Calculated properties

With r2SCAN, we obtain for iridium telluride (Ir2Te5) (space group P-1) a cell volume per atom of 24.8 Å³/atom.
With r²SCAN with independent particles and HSE06's gap, at long wavelengths, we obtain for Li24B3As3(PO4)8 (space group P321) a zero-frequency birefringence at the independent-particle level of 0.478 and an independent-particle refractive index in the long-wavelength limit of 1.96.
With r²SCAN+rVV10, we obtain for cesium cadmium telluride (Cs2CdTe2) (space group Ibam) a calculated band-gap energy of 2.45 eV.
Calculations on rubidium barium aluminum telluride (RbBa2AlTe4) (space group Pnma) with r²SCAN+rVV10 yield a rigidity modulus of 11 GPa and a Young modulus of 28 GPa.
With r2SCAN, we obtain for Na12Sr2Ca(CN2)9 (space group P-3m1) a cell volume per atom of 13.5 Å³/atom.
Calculations on α-cadmium diphosphide with r2SCAN yield a bulk modulus of 62 GPa.
With PBEsol, we obtain for the Ti-Ta-Re compound TiTaRe2 (space group R-3m) a bulk modulus of 273 GPa.
With HSE06, we obtain for LiAg3Si2O6 (space group P21) a calculated band-gap energy of 2.27 eV.
Calculations on B2AsP (space group Pna21) with PBEsol, with the gap widened to HSE06's yield an ε∞ (scissor-corrected to the HSE06 gap) of 8.6 and a static relative permittivity εr with the bandgap opened to match HSE06 of 8.7.
With HSE06, we obtain for NaW2SbO8 (space group P1) a calculated band-gap energy of 3.86 eV.
With PBEsol, we obtain for the Ir-Be compound Ir2Be3 (space group I4/mmm) a bulk modulus of 239 GPa.
Calculations on Hf2CCl2 (space group P-3m1) with r2SCAN yield a cell volume per atom of 18.4 Å³/atom.
Calculations on sodium nitride (Na2N) (space group Cmm2) with r²SCAN+rVV10, harmonic yield a lowest zone-center optical phonon frequency from r2SCAN (imaginary modes shown as negative) of -41 1/cm, a max. phonon frequency at q = 0 (r2SCAN, without NAC) of 1876 1/cm, a DFT (r2SCAN) frequency of the lowest-lying period-doubling lattice mode (imaginary taken as negative) of -144 1/cm, a frequency of the most unstable phonon mode in r2SCAN with van der Waals corrections (negative, or 0 if none is unstable) of -144 1/cm and a highest r2SCAN phonon frequency of 1876 1/cm.
With r²SCAN+rVV10, we obtain for calcium tin telluride (Ca4SnTe5) (space group P4/nmm) a cell volume per atom of 32.0 Å³/atom.
With r2SCAN, we obtain for a (131)-oriented surface of gadolinium iridium oxide (GdIr3O6) (space group C2/m) a surface energy γ of 1.40 J/m².
With optB86b-vdW, we obtain for CaMg3BiSb2Te (space group R-3m) a magnetic moment per atom of 0.00 μB per atom.
With PBEsol, we obtain for the (10-17) surface of TlInS2-II (space group R-3m) a surface energy γ of 0.27 J/m².
Calculations on ReSiB3As4 (space group P3m1) with r2SCAN yield a rigidity modulus of 110 GPa and a Young modulus of 262 GPa.
With the bands' velocities (r²SCAN, with PBEsol's spin-orbit correction), we obtain for V2MoRe (space group Fm-3m) (spin-orbit: if heavy) an unscreened plasma frequency (r2SCAN, spin-orbit corrected where applicable) of 6.75 eV.
Calculations on sodium lithium arsenide (Na3Li3As2) (space group P-3m1) with HSE06 yield a calculated direct band gap of 1.29 eV.
Calculations on LiNbO3 (space group Pnma) with HSE06 yield a calculated direct band gap of 4.07 eV and a ρ of 4.68 g/cm^3. In the lab, LiNbO3 (R3c) shows a smallest direct gap of 4.0 eV (single crystal, 298 K, direct transition) and a density of 4.64 g/cm³ (298 K).
Calculations on barium metagermanate (BaGeO3) (space group P-1) with DD-r²SCANH with spin-orbit coupling yield a DD-r²SCANH direct–fundamental gap difference Eg,dir − Eg of 0.00 eV.
With r2SCAN, we obtain for SrWON2(010) (space group Pna2_1) a surface energy γ of 1.46 J/m².
With r2SCAN, we obtain for titanium boride (TiB4) (space group Immm) a cell volume per atom of 8.6 Å³/atom.
Calculations on lithium yttrium aluminum selenide (LiY6Al3Se14) (space group P3) with r²SCAN+rVV10 yield a ΔEf of -1.77 eV/atom.
Calculations on maricite-type AgMnVO4 with r²SCAN+U yield a cell volume per atom of 12.5 Å³/atom.
Calculations on thulia (Tm2O3) (space group R-3c) with HSE06 (remark: 4f levels left out) yield a calculated band-gap energy of 6.10 eV. Experimentally, Tm2O3 (Ia-3) has a band gap of 5.4 eV.
Calculations on magnesium nickel oxide (MgNi3O7) (space group P-1) with Boltzmann equation in r²SCAN yield an off-diagonal share of the lattice thermal conductivity at room temperature from r2SCAN Boltzmann transport of 2.53 %, a r2SCAN anisotropy ratio (max/min) of the lattice thermal conductivity κL at room temperature of 13.2, a κ_lat along the lowest-conductivity axis (T = 300 K, r²SCAN) of 2.83 W/m-K, a mean relative phonon linewidth at room temperature (r2SCAN) of 0.8 % and a directionally averaged lattice thermal conductivity κL at room temperature from the r2SCAN phonon BTE of 24.74 W/m-K.
Calculations on RbBaSr3MgSbTe4 (space group P4/nmm) with Slack's formula on r²SCAN's elastic constants yield a Slack-model lattice thermal conductivity κL at room temperature of 1.5 W/m-K.
Calculations on mercury zinc antimonide (HgZn3Sb8) (space group P2_1) with r²SCAN+rVV10 yield a rigidity modulus of 22 GPa and a Young modulus of 58 GPa.
Calculations on La3Au3Bi2Sb2 (space group I213) (temperature: 900, bands: hse06, carriers: holes, doping: 19) with strained cells' levels (r²SCAN, without spin-orbit coupling) yield a hole deformation potential of 0.8 eV.
Calculations on Cs4NaLu3Ta2O12 (space group P2_12_12) with r²SCANh yield a ΔEf of -2.93 eV/atom.